Formula; Space group; System; Theory; Remark; Formation energy [eV per atom]
MoReS3Se; No. 156; -; DFT (LDA); doubtful: it includes the strain energy of another functional's geometry; -0.67
Al3NiRh2; No. 164; -; PET-OMat-S (machine-learned potential); -; -0.90
CoFe2Ni9; No. 123; -; MACE-MPA-0 (machine-learned potential); -; -0.05
MoSe8Sn3; No. 164; -; PET-OMat-S (machine-learned potential); doubtful: it includes the strain energy of another functional's geometry; -0.29
Al4Ni2Ru; No. 160; -; DFT-r2SCAN; -; -0.20
AgCrNi2; No. 22; -; DFT-r2SCAN; doubtful: it includes the strain energy of another functional's geometry; 0.26
Al5NAs2Sb2; R3m; -; rVV10; -; -0.22
C2FeN3Ti4; No. 160; -; revTPSS; doubtful: it includes the strain energy of another functional's geometry; -1.11
Co6NbTi5; No. 65; -; r2SCAN+rVV10; -; -0.37
PtPdHgIn; Pmmm; -; optB86b-vdW; doubtful: it includes the strain energy of another functional's geometry; -0.26
Al4Ga2InP10Sc3; No. 5; -; DFT-r2SCAN; -; -0.75
ClRuTe; No. 2; P-1 ordering, 62% unlike pairs; rev-vdW-DF2; -; -0.23
AgAlCuPt; No. 47; -; DFT-PBEsol; -; -0.37
Al4As6B3P; No. 44; -; DFT-PBEsol; -; -0.10
As3KMg4; No. 166; -; DFT-r2SCAN; -; -0.80
Br6CsI; No. 12; -; DFT-PBEsol; -; -0.70